InPtTi6 (space group No. 200), neutral O_i defect, 32 atoms/cell by r2SCAN meta-GGA → maximum change in position of a host atom 0.162 Å
Mg2Sr3 (space group No. 123), (110) facet, film thickness 11.8 Å by GGA-PBEsol → work function 2.8 eV
Sn8CoCa2 (space group No. 123) by r2SCAN meta-GGA → lattice parameter a 4.633 Å, c-axis lattice parameter 12.56 Å
Ga3B5N7As (space group No. 160) by r2SCAN+D3(BJ) → mean density of states in a window of roughly ±0.4 eV centred on EF 0.060 states/eV per atom
AgNiPt4 (space group No. 123), (110) facet, film thickness 3.9 Å by HSE06 hybrid DFT (remark: doubtful: it includes the strain energy of another functional's geometry) → E_surf 1.9 J m⁻²
indium monotelluride (space group No. 166), 2D form, number of layers: 1 by HSE06+BSE → exciton binding energy (lowest direct state) 0.430 eV
Mg3RuPd2InGe2 (space group Amm2) by HISS → mean density of states in a window of roughly ±0.4 eV centred on EF 0.313 states/eV per atom, ΔE_mix vs. P-62m Mg3RuPd2Ge3 and P-62m Mg3RuPd2In3 -3.482 meV per atom
AlGa6N7 (space group No. 160), Si_N defect (site 1 of 7), Si doping level: 4.76% by mBEEF (remark: doubtful: the moment doesn't fit the electron count, so bands are partly filled on this k-mesh) → calculated widest gap in the density of states around EF 0.647 eV, calculated occupied-unoccupied gap 0.000 eV
NaLiBa2H6 (space group P4/mmm), neutral Na-on-Li antisite, 40-atom cell by r2SCAN meta-GGA → average outward relaxation of the first-neighbor shell around the defect 0.123 Å, maximum change in position of a host atom 0.144 Å
aluminum monoxycarbide (space group No. 122), (110) facet, film thickness 6.2 Å by HSE06 hybrid DFT → electron affinity χ 3.6 eV
CuIr4 (space group No. 87), (101) facet, film thickness 12.8 Å by r2SCAN meta-GGA → mean density of states in a window of roughly ±0.2 eV centred on EF 0.873 states/eV per atom
InPd9Mg2 (space group No. 123), neutral Mg_Pd defect (site 3 of 4), 24 atoms/cell by PBEsol+DMFT → largest local d moment surviving at long times in the paramagnet 0.031 μB, highest instantaneous on-site magnetic moment of the d electrons 0.627 μB